First-principles data

At the r2SCAN level, the Al–Ca complex (AlGa–CaGa) in alpha-GaN (charge -1, atom: Ca with 4 N at 2.22 to 2.24 Å, part of the defect) shows a net Bader charge on Ca in the ground state of 1.43 e.

At the HSE06 level, an O vacancy near the interface of HfO2/SiO2 on Si(001) (model 2) (3.1 Å from the second SiO2/HfO2 interface, numbered 3, into amorphous HfO2, 3 Hf bonded) (remark: one site in one model; shallow levels aren't counted; a nearby site is lower; a lower state of another sort isn't counted; includes a wider rearrangement of the stack; a lower structure may be missing) shows a stable charge state at the Si VBM of 2 e and a q(EF = EC), Si of 0.00 e.

According to PBE0-D3(BJ)/SMD//B3LYP-D4, acidic Ge–Si hydrolysis (cluster: GeH(SiH3)2-SiH3, model for: SiGe, etchant: aq. H3O⁺) (extra explicit H2O: 3, etchant: 1 mol/L, pathway: direct, no adduct) (remark: this method missed its lab check) has a Gibbs free energy of the reactant complex relative to the separated reactants at 25 °C of 33.6 kJ/mol, a transition-state free energy at 25 °C for germanium–oxygen bond formation, germanium–silicon bond cleavage and 2 hydrogen transfers, referenced to infinitely separated reactants of 203.9 kJ/mol and a relative free energy of the product complex (PC) at 25 °C, with the sum of the isolated reactants set to zero of 60.8 kJ/mol.

According to r2SCAN, B_i diffusion in tetragonal Ru2Al3 (No. 139) (remark: not checked against measurements) has a migration barrier for 3D diffusion without ZPE correction of 2.22 eV and a ZPE-corrected migration barrier for 3D diffusion of 2.20 eV.